Compound & Space group & Case & Method & Remark & Result \\
\hline
Si0.5Ge0.5(100)-(2×1), with one H on each dimer atom versus amorphous SiO2 with 4.1 OH per nm² & - & initial uptake of AsH3 with no inhibitor, precursor pressure at the surface 10 Pa & transition-state theory on optB88-vdW//r2SCAN+rVV10 (no better than guessing on published processes) & r2SCAN+rVV10 missed its lab check on sticking probabilities; first steps on ideal surfaces, not a film's selectivity; one patch of a glass that a learned potential made; the limits are for a further step that takes 1 s or no time; the slab has a lower form; this approach missed its lab check on selectivity & lower limit of log10 of the uptake rate on H-terminated SiGe over that on SiO2 (400 °C) 3.1; lower limit of log10 of the uptake rate on H-terminated SiGe over that on SiO2 (500 °C) 2.7; lower limit of log10 of the uptake rate on H-terminated SiGe over that on SiO2 (600 °C) 2.4; upper limit of log10 of the uptake rate on H-terminated SiGe over that on SiO2 (400 °C) 5.0; upper limit of log10 of the uptake rate on H-terminated SiGe over that on SiO2 (500 °C) 4.4; upper limit of log10 of the uptake rate on H-terminated SiGe over that on SiO2 (600 °C) 3.9 \\
borophosphosilicate glass (BPSG) with 3 B and 2 P atoms per 14 Si atoms (Si$_{28}$B$_6$P$_4$O$_{75}$ cell) & - & reaction Si-O + H2 → Si-H + H-O of one molecule with one Si-O bond, for cleavage of one 1.6 Å bond selected for a low transition-state energy, where the attacked Si has 4 O neighbors and the departing O has 2 Si neighbors, with an Si–O–Si angle of 149° & r2SCAN+rVV10 & barely checked against measurements; the glass is a bond-switching model; other bonds change too; probably about 0.2 eV too low, to judge by coupled cluster on molecules; a higher saddle may lie on the way & transition-state energy (relative to the free gas and the empty glass) 1.64 eV; activation barrier (from the molecule's lowest state beside the bond) 1.53 eV \\
a-In–Ga–Zn–O with cation ratio In:Ga:Zn = 3:1:2 & - & In atom (bonded to 6 O at 2.06 to 2.42 Å), non-defective cell, melt-quench realization 1 & r2SCAN & such values missed their lab check, which had only other elements; a learned potential made the glass & quadrupole coupling C_Q of ¹¹⁵In -228 MHz; field-gradient asymmetry η 0.45 \\
Si(100)-(2×1), with one H on each dimer atom, carrying the product of Mo(CO)6 → Mo(CO)5* + CO & - & H2 adsorbed, 1.18 nm² cell & optB88-vdW//r2SCAN+rVV10 & not checked against measurements & molecular adsorption energy (negative if bound) -0.10 eV \\
conversion of adsorbed Al(C₂H₅)₂ and adsorbed RuF₅ into adsorbed Al(C₂H₅)₂F and adsorbed RuF₄ on Al-terminated RuAl(100) & - & - & r2SCAN+rVV10//rev-vdW-DF2 & the same calculation in rev-vdW-DF2 missed its lab check; a lower minimum lies just before the saddle & activation barrier from the separately adsorbed reactants 0.38 eV \\
Hdmap adsorbed on Ni/Si-terminated NiSi(010) (axes b < a < c) & - & Hdmap: 1-dimethylamino-2-propanol & detailed balance with unit sticking on optB88-vdW//rev-vdW-DF2 & the same calculation in rev-vdW-DF2 missed its lab check on binding energies & log10 of the desorption rate constant in s⁻¹ (200 °C) 4.2; log10 of the desorption rate constant in s⁻¹ (300 °C) 6.7; log10 of the desorption rate constant in s⁻¹ (400 °C) 8.4 \\
amorphous In-Ga-Zn oxide (In:Ga:Zn = 2:1:1) & - & In atom (bonded to 5 O; 3.98 Å from the defect) at an O vacancy holding one H (charge +1; as H on metal; the missing O was bonded to 3 In and 1 Zn; nearest metals Zn at 1.9 Å, In at 2.1 Å, In at 2.5 Å, In at 2.6 Å and Zn at 3.5 Å) & LAK on r2SCAN geometries & such values missed their lab check, which had only other elements; a learned potential made the glass & quadrupole coupling C_Q of ¹¹⁵In -167 MHz \\
the reaction CCHCHCHC* → CCHCCHC* + H* on Ni(111) & - & - & harmonic transition-state theory on optB88-vdW//rev-vdW-DF2 & the same calculation in rev-vdW-DF2 missed its lab check on barriers & log10 of the forward rate constant in s⁻¹ (200 °C) -0.7; log10 of the forward rate constant in s⁻¹ (300 °C) 1.7; log10 of the forward rate constant in s⁻¹ (400 °C) 3.3; log10 of the backward rate constant in s⁻¹ (300 °C, per site at unit coverages) 8.2 \\
ZrO$_2$(-111) (monoclinic, hydroxylated, bridging OH at 4.5 nm⁻²) & - & surface O atom (bonded to 2 Zr, and to Hf of the adsorbate; 0.3 Å below the adsorbate-free surface's top heavy atom) beside the adsorbed product of the step O-H* + O-Hf(C5H5)(NMe2)2* → (O)2Hf(C5H5)(NMe2)* + HNMe2 (earlier: HfCp(NMe2)3 binds at O-H and loses NMe2 as HNMe2), surface coverage 0.75 nm⁻² & r2SCAN on r2SCAN+rVV10 geometries & the product may have lower forms & Bader charge of O (ground state) -1.30 e; Bader charge of O (with the core hole, counting its charge) -0.79 e \\
near-interfacial V_O defect with one H atom added, a-Al$_2$O$_3$ on a-SiO$_2$ & - & in the amorphous Al$_2$O$_3$, 0.6 Å away from interface 1 & TASK & one site in one model; a metastable level in HSE06; includes a wider rearrangement of the stack; the same calculation in HSE06 missed its lab check & transition level above valence band of amorphous Al2O3 (0/-1) 3.36 eV \\
clean TiN(100) & - & tetrakis(dimethylamido)hafnium adsorbed on a full inhibitor layer of butanal (bound by butanal → C4H7O* + ½ H2; 5.6 per nm²), lateral cell area 1.78 nm², under 10 Pa of gas & transition-state theory on rev-vdW-DF2//r2SCAN+rVV10 & not checked against measurements; with estimated vibrations & log10 of the equilibrium fractional coverage by the intact molecule, ignoring reactions (250 °C) -10.4 \\
O vacancy close to the interface between Al$_2$O$_3$ and the cation-terminated (001) surface of In$_{0.5}$Ga$_{0.5}$As & - & 0.1 Å into the In0.5Ga0.5As from interface 1, the upper cation-terminated (001) face of In0.5Ga0.5As against Al2O3, total charge +1, reaction: H in the O vacancy → the vacancy + H on a nearby anion & r2SCAN + transition-state theory with a kT/h prefactor & one path at one site in one model; not checked against measurements & log10 of the zero-point-corrected forward rate per second (at 125 °C) -4.6; log10 of the zero-point-corrected forward rate per second (at 400 °C) 2.8; log10 of the zero-point-corrected reverse rate per second (at 125 °C) -3.8; log10 of the zero-point-corrected reverse rate per second (at 400 °C) 3.3 \\
amorphous InGaZnO4 & - & O atom (bonded to 1 In and 3 Zn; 3.00 Å from the defect) at interstitial H (charge -1; as a hydroxyl; nearest metals Ga at 2.7 Å, In at 2.8 Å, In at 2.8 Å, Zn at 2.9 Å and In at 2.9 Å) & r2SCAN & such values missed their lab check; a learned potential made the glass; it may ionize in a larger cell; metals trap two of the electrons, and in HSE06 such forms are almost never as stable as charge +1 & quadrupole coupling C_Q of ¹⁷O 1.26 MHz; field-gradient asymmetry η 0.63 \\
MeOH adsorbed on fluorinated monoclinic HfO2(001), with 7.6 bridging F per nm² & - & associative (non-dissociative) adsorption at 0.95 nm⁻² & ωB97M-V//r2SCAN+rVV10 & not checked against measurements; one of several forms of this termination; the surface is metastable, as it has a lower form & adsorption energy (negative if bound) -1.55 eV \\
monoclinic (P21/c) HfO2 with In on 12.5% of the cation sites and compensating vacancies on 3.12% of the O sites & - & stress-free, one quasi-random Hf28In4O62 cell & HSE06 on r2SCAN+rVV10 geometries & not checked against measurements & calculated band gap (counting any defect levels) 5.15 eV \\
cubic W (tungsten) & Im-3m & isolated [111] nanowire with a diameter of 1.19 nm, made, 19 atoms per period & PBEsol on rescaled r2SCAN geometries & - & density of states at the Fermi level 0.781 states/(eV atom) \\
hexagonal MoP (molybdenum phosphide) & P-6m2 & isolated 1.11 nm thick (0001) slab, 7 atomic planes, Mo termination on each side, ordered O adsorption on the top surface at 5.5 atoms nm⁻² & RPBE on rescaled r2SCAN geometries & - & density of states at the Fermi level (per atom of the conductor) 0.836 states/(eV atom) \\
amorphous Si$_3$N$_4$ with 4.3 NH$_2$ and 4.3 NH per 100 Å² of surface & - & reaction [C5H7O2]* + WF6 → F* + [C5H7O2]WF5 at a full inhibitor layer of acetylacetone (enol) (bound by Hacac + NH2* → C5H7O2* + NH3; 3.4 per nm²), less one molecule per cell,, slab cell with a surface area of 1.16 nm² & optB88-vdW//r2SCAN+rVV10 & not checked against measurements; its edge-sharing tetrahedra may be unusually reactive; one patch of a glass that a learned potential made; the slab has a lower form & reaction energy (from the separated reactants to the adsorbed products) -0.12 eV; reaction energy (from the separated reactants to the separated products) 0.02 eV \\
gaseous CHI2 & - & name: diiodomethyl radical & binary-encounter-Bethe (BEB) theory on Hartree-Fock orbitals with an ωB97M-V threshold & not checked against measurements & electron-impact ionization rate coefficient (Maxwellian electrons, kT = 2 eV) 7.6e-16 m³/s; electron-impact ionization rate coefficient (Maxwellian electrons, kT = 3 eV) 5e-15 m³/s; electron-impact ionization rate coefficient (Maxwellian electrons, kT = 5 eV) 2.6e-14 m³/s; electron-impact ionization rate coefficient (Maxwellian electrons, kT = 10 eV) 1.1e-13 m³/s \\
amorphous SiO$_2$ (4.1 OH/nm²) & - & etch step (*O)3Si(OH) + HF(g) + HF(g) → (*O)2SiF(OH) + *OH + HF(g) (HF breaking the Si-O back bond, with a second HF as the proton's relay), Si site, starting Si-O bonds (Å): 1.60, 1.63, 1.64, 1.64, cell 1.45 nm² & ωB97M-V//r2SCAN+rVV10 & not checked against measurements; a better way to the gas may need less; one patch of a glass that a learned potential made; one site of one small amorphous model; the surface is metastable, as it has a lower form & desorption energy of the gaseous product 0.23 eV \\
the gas-phase dissociative ionization e⁻ + YCl3(OMe2) → YCl2(OMe2)⁺ + Cl + 2 e⁻ & - & - & ωB97M-V//ωB97X-D3(BJ) & not checked against measurements & thermochemical threshold energy at 0 K 11.06 eV \\
4H-silicon carbide & - & N interstitial defect neighboring C-site N, 4H polytype, charge 0, on the C site with 4 Si at 1.88 to 1.90 Å, atom: C with 4 Si at 1.90 to 1.92 Å, 3.1 Å from the defect & r2SCAN ΔSCF & such values missed their lab check & core-level C 1s binding-energy shift (relative to the same site in the perfect crystal) 0.28 eV; core-level C 1s binding-energy shift (relative to the mean over C's sites in the perfect crystal) 0.31 eV; initial-state part of the C 1s shift (relative to the same site in the perfect crystal) 0.33 eV; final-state (screening) part of the C 1s shift (relative to the same site in the perfect crystal) -0.05 eV \\
cubic C (carbon) & Fd-3m & under equibiaxial tensile strain in the (100) plane, relaxed along the normal & RPBE & - & mean in-plane true stress (at 12% biaxial strain) 84.8 GPa; mean in-plane true stress (at 14% biaxial strain) 91.6 GPa; mean in-plane true stress (at 16% biaxial strain) 96.9 GPa; mean in-plane true stress (at 18% biaxial strain) 100.8 GPa; mean in-plane true stress (at 20% biaxial strain) 103.4 GPa; mean in-plane true stress (at 22% biaxial strain) 105.1 GPa \\
one Mg atom on free-standing pristine monolayer 1H-MoTe2 & - & - & RPBE on r2SCAN+rVV10 geometries & the same calculation in r2SCAN+rVV10 missed its lab check & binding energy (at its deepest site, against the free atom, positive if bound) 0.01 eV; energy relative to the free atom (at the transition state for passing through) 2.40 eV \\
gaseous TiCl3(NEtMe) & - & name: trichloro(ethylmethylamido)titanium & binary-encounter-Bethe (BEB) theory on Hartree-Fock orbitals with an ωB97M-V threshold & not checked against measurements; Hartree-Fock's electronic state may differ from DFT's & peak total electron-impact ionization cross section 21.5 Å²; electron energy at the peak of the ionization cross section 76 eV \\
hexagonal BeO (beryllia) & P6$_3$mc & shear displacement of 1/3[-12-10] across the (10-10) slip plane, glide-plane interlayer distance 1.55 Å, biaxially compressed by 2% parallel to the slip plane & PBEsol on r2SCAN geometries & not checked against measurements & unstable stacking fault energy (relaxed only along the normal) 2460 mJ/m² \\
cleavage of the Si–C bond in SiF$_3$-CH$_3$, a molecular model of low-k organosilicate glass, by the OH⁻ ion in water & - & explicit solvation by 3 further H2O, 1 mol dm⁻³ etchant, by an associative mechanism & LC-ωPBE-D3(BJ)/SMD//B3LYP-D4 & this method missed its lab check & Gibbs energy of the reactant complex relative to the separated reactants (25 °C) 34.1 kJ/mol; Gibbs energy of the first transition state relative to the separated reactants (Si-O forms and H transfer, 25 °C) 41.7 kJ/mol; Gibbs energy of the intermediate relative to the separated reactants (adduct, 25 °C) -41.0 kJ/mol; Gibbs energy of the second transition state relative to the separated reactants (Si-O forms, Si-C breaks and H transfer, 25 °C) 97.7 kJ/mol; Gibbs energy of the product complex relative to the separated reactants (25 °C) -142.3 kJ/mol \\
gaseous TaBr2 & - & name: tantalum dibromide & ωB97X-D3(BJ) & a ground state's spin is unsure & Hirshfeld charge on the Ta atom 0.32 e; Hirshfeld charge on each Br atom -0.16 e; Hirshfeld spin population on the Ta atom 2.94; Hirshfeld spin population on each Br atom 0.03 \\
CH$_3$CH(CH$_3$)NC(CH$_3$)NC(CH$_3$)CH$_3$* → CH$_3$CH(CH$_3$)NC(CH$_3$)NC(CH$_2$)CH$_3$* + H* on Al/Ni-terminated NiAl(110) & - & - & RPBE//rev-vdW-DF2 & - & energy of the transition state relative to the gas-phase reactant 1.20 eV \\
bare Pt(111) surface & - & one impact of a neutral 14.3 eV Xe atom, incident axis tilted 45° from the surface normal, two top-layer Pt atoms 0.89 and 1.11 Å off axis, slab T = 0 K, at the time step of largest force on the projectile & r2SCAN+rVV10 on r2SCAN geometries & not checked against measurements; one trajectory, not a mean & potential energy (relative to the slab at rest and the projectile far away) 6.45 eV \\
polar orthorhombic (Pca21) Hf0.5Zr0.5O2 & - & (111) film at -2% biaxial strain, one quasi-random Hf16Zr16O64 cell, uniform polarization reversal with the polar and spacer layers swapping roles & HSE06 on r2SCAN+rVV10 geometries & - & calculated band gap (at the transition state) 5.97 eV \\
O vacancy with 2 added Cl atoms near the amorphous SiO$_2$/amorphous InGaZnO$_4$ interface & - & in the amorphous InGaZnO$_4$, 0.8 Å away from interface 1 & HISS & one site in one model; includes a wider rearrangement of the stack; not checked against measurements & binding energy (positive if bound) relative to 2 free Cl atoms (charge 0 before and after) 6.03 eV \\